SevenNet-l3i5 (machine-learned potential) gives SnCaZn2Hf4O12 (Immm, no. 71) (remark: doubtful: the cell and its end members may not have kept one structure) a ΔE_mix vs. Im-3 SnZn3Hf4O12 and Im-3 SnCa3Hf4O12 of 8.535 meV atom⁻¹.